Formula & System & Functional & Force pulling the Cl back (at 13.13 fs) [eV/Å] & Force pulling the Cl back (at 24.12 fs) [eV/Å] & Force pulling the Cl back (at 41.72 fs) [eV/Å] & Force pulling the Cl back (at 61.52 fs) [eV/Å] & Force pulling the Cl back (at 83.52 fs) [eV/Å] \\
\hline
initially clean asymmetric-dimer Ge(100)-p(2×2) with HCl added to a coverage of 0.8 × 10¹⁴ cm⁻² & recoil ejection of Cl from the surface, outermost Cl atom with 1 Cl-Ge bond to the surface, 4.011 eV recoil along the outward surface normal, 1.28 nm² cell, 0 K, single trajectory & r2SCAN molecular dynamics & 2.10 & 1.84 & 1.31 & 0.68 & 0.33 \\